Calculations on O on As's site with added H near the interface of Al2O3 on As-terminated In0.5Ga0.5As(001) (4.4 Å deep in In0.5Ga0.5As, interface 1, top As-terminated In0.5Ga0.5As(001)/Al2O3 interface) with TASK (remark: one site in one model; a metastable level in HSE06; its depth differs with its charge; the same calculation in HSE06 missed its lab check) yield a transition level above valence band of In0.5Ga0.5As (+2/+1) of 0.06 eV.